When Si_{N}-Al_{Si} in β-Si3N4 (space group P63/m, No. 176) (charge +1, spin 1/2, on the N site with 3 Si at a mean 1.73 Å, about C1 symmetry, nucleus: Si with 4 N at 1.71 to 1.76 Å, 4.13 Å from the atom with the most spin) is calculated with DD-PBE0 on HSE06 geometries (remark: this charge is never the stable one), the ∫(ρ↑ − ρ↓) dV over the atom's Voronoi cell is 0.008 electrons.
When Ta_{Hf}-Si_{Hf} in monoclinic HfO2 (space group P21/c, No. 14) (charge 0, spin 1/2, about C1 symmetry, nucleus: Hf with 7 O at 2.04 to 2.24 Å, 3.46 Å from the atom with the most spin) is calculated with PBEsol on HSE06 geometries, the ∫(ρ↑ − ρ↓) dV over the atom's Voronoi cell is 0.012 electrons.
When H_{i}-Nb_{Zr} in monoclinic ZrO2 (space group P21/c, No. 14) (charge +1, spin 1/2, about C1 symmetry, nucleus: Zr with 7 O at 2.05 to 2.26 Å, 3.54 Å from the atom with the most spin) is calculated with PBEsol on HSE06 geometries, the ∫(ρ↑ − ρ↓) dV over the atom's Voronoi cell is 0.007 electrons.
We ran r2SCAN on HSE06 geometries on S_{Ge}-Ga_{Ge} in alpha-Ge (at the measured lattice, charge 0, spin 1/2, about C3v symmetry, nucleus: Ge with 4 Ge at 2.45 to 2.46 Å, 2.45 Å from the atom with the most spin, mean of 6 alike) (remark: the cell is far too small for this state; sensitive to the k-mesh) and found that its ∫(ρ↑ − ρ↓) dV over the atom's Voronoi cell is 0.014 electrons.
When v_{Si}-Bi_{Si} in diamond cubic Si (space group Fd-3m, No. 227) (charge 0, spin 1/2, about Cs symmetry, nucleus: Si with 4 Si at 2.36 Å, 3.83 Å from the atom with the most spin, mean of 2 alike) is calculated with DD-PBE0 on HSE06 geometries (remark: the ground state is unsure; may be spin-contaminated), the ∫(ρ↑ − ρ↓) dV over the atom's Voronoi cell is 0.033 electrons.
When N_{O}-N_{O} in hafnon (HfSiO4) (charge -1, spin 1/2, about C1 symmetry, nucleus: Si with 3 O at 1.62 to 1.63 Å and 1 N at 1.70 Å, 1.7 Å from the atom with the most spin) is calculated with PBEsol on HSE06 geometries (remark: this charge is never the stable one), the ∫(ρ↑ − ρ↓) dV over the atom's Voronoi cell is 0.013 electrons.
When the point defect Si_{P} in zinc blende GaP (space group F-43m, No. 216) (charge 0, spin 1/2, about Cs symmetry, nucleus: Ga with 3 P at 2.34 to 2.36 Å and 1 Si at 2.45 Å, 2.45 Å from the atom with the most spin) is calculated with hybrid DFT (HSE06) (remark: probably depends on the cell's size; sensitive to the k-mesh), the ∫(ρ↑ − ρ↓) dV over the atom's Voronoi cell is 0.104 electrons, the s-orbital spin population in the atom's PAW sphere is 0.004 electrons, the site-projected net spin of p character (PAW sphere) is 0.093 electrons and the integrated d spin density inside the atomic PAW sphere is 0.016 electrons.
When Ga_{Si}-Cl_{C} in 4H-SiC (4H polytype, charge +1, spin 1/2, on the hexagonal site of C and the hexagonal site of Si, about Cs symmetry, nucleus: Si with 3 C at 1.83 Å, 1 Cl at 2.47 Å and 3 Si at 2.62 to 2.63 Å, with the most spin) is calculated with PBEsol on HSE06 geometries, the ∫(ρ↑ − ρ↓) dV over the atom's Voronoi cell is 0.248 electrons.
We ran r2SCAN on HSE06 geometries on F_{O}-F_{O} in cubic Y2O3 (charge -1, spin 1/2, about C1 symmetry, nucleus: Y with 4 O at 2.19 to 2.34 Å and 1 F at 2.34 Å, with the most spin) and found that its ∫(ρ↑ − ρ↓) dV over the atom's Voronoi cell is 0.197 electrons.
We ran DD-PBE0 on HSE06 geometries on v_{As}-Zn_{Ga} in zinc blende GaAs (space group F-43m, No. 216) (charge -1, spin 1/2, about Cs symmetry, nucleus: Ga with 3 As at 2.51 to 2.64 Å and 1 Ga at 2.88 Å, 3.55 Å from the atom with the most spin, mean of 2 alike) (remark: this charge is never the stable one) and found that its ∫(ρ↑ − ρ↓) dV over the atom's Voronoi cell is 0.045 electrons.
When Hf_{Al}-Hf_{Al} in θ-Al2O3 (space group C2/m, No. 12) (charge +1, spin 1/2, on the Al site with 6 O at a mean 1.93 Å and the Al site with 6 O at a mean 1.93 Å, about Cs symmetry, nucleus: Hf with 6 O at 2.02 to 2.15 Å, part of the defect and with the most spin, mean of 2 alike) is calculated with r2SCAN on HSE06 geometries, the ∫(ρ↑ − ρ↓) dV over the atom's Voronoi cell is 0.343 electrons.
We ran DD-PBE0 on HSE06 geometries on H_{i}-La_{Zr} in ordered Hf0.5Zr0.5O2 (space group Pc, No. 7) (polar orthorhombic phase, Hf and Zr in alternate (001) planes, charge -1, spin 1/2, about C1 symmetry, nucleus: Hf with 7 O at 2.04 to 2.25 Å, 3.46 Å from the atom with the most spin) (remark: this charge is never the stable one) and found that its ∫(ρ↑ − ρ↓) dV over the atom's Voronoi cell is 0.009 electrons.
We ran PBEsol on HSE06 geometries on v_{O}-Hf_{La} in hexagonal La2O3 (space group P-3m1, No. 164) (charge 0, spin 1/2, on the O site with 4 La at a mean 2.39 Å, about Cs symmetry, nucleus: La with 6 O at 2.34 to 2.76 Å, 3.86 Å from the atom with the most spin) (remark: this charge is never the stable one) and found that its ∫(ρ↑ − ρ↓) dV over the atom's Voronoi cell is 0.077 electrons.